DFT results

[RPBE+D3] BiSb3S2Te4 in Cm, neutral Te vacancy (site 4 of 4), 30-atom cell: theoretical energy of the lowest unoccupied state relative to the highest occupied state = 0.156 eV
[revPBE+D3(BJ)] CdHgSSe in Pmm2, S-site Bi, 1 in 8: theoretical energy of the lowest unoccupied state relative to the highest occupied state = 0.000 eV
[PBE0] TiSiC2 in P63mc, C-site As (next to 1 Si and 3 Ti), 1 in 16: theoretical energy of the lowest unoccupied state relative to the highest occupied state = 1.321 eV, net spin magnetisation per cell = 1 μB, maximum spin magnetic moment on a single atom = 0.170 μB
[r2SCAN+D4] BiSb3SeTe5 in Cm, Te-site I (site 1 of 5), 1 in 15: theoretical energy of the lowest unoccupied state relative to the highest occupied state = 0.000 eV
[DFT (PBEsol)] Ga5P3AsSb in Cm, neutral P vacancy (site 3 of 3), 30-atom cell: theoretical energy of the lowest unoccupied state relative to the highest occupied state = 0.000 eV
[DFT-LDA] SiGe in Pm, Si-site P (site 4 of 4), 1 in 16: theoretical energy of the lowest unoccupied state relative to the highest occupied state = 0.000 eV
[RPBE] chalcopyrite AgInSe2 in I-42d: theoretical energy of the lowest unoccupied state relative to the highest occupied state = 0.124 eV
[PW91] GeSiC2 in P63mc, neutral C vacancy (next to 3 Ge and 1 Si), 32-atom cell: theoretical energy of the lowest unoccupied state relative to the highest occupied state = 0.000 eV
[PBE+D3(BJ)] Mo2Se3Te in P3m1, neutral Se vacancy (site 3 of 3), 24-atom cell: theoretical energy of the lowest unoccupied state relative to the highest occupied state = 0.157 eV
[r2SCAN meta-GGA] InAlO2 in P63/mmc, In-site Cd, 1 in 8: theoretical energy of the lowest unoccupied state relative to the highest occupied state = 0.000 eV
[WC] SnGe7Si4 in P3m1: theoretical energy of the lowest unoccupied state relative to the highest occupied state = 0.000 eV
[vdW-DF-C09] zinc-blende indium(III) arsenide in F-43m: theoretical energy of the lowest unoccupied state relative to the highest occupied state = 0.000 eV